Within r2SCAN+D3(BJ), Ba3MgGe2(010) surface (Ibam) (7.7-Å-thick slab) is found to have an E_vac − E_VBM of 1.76 eV.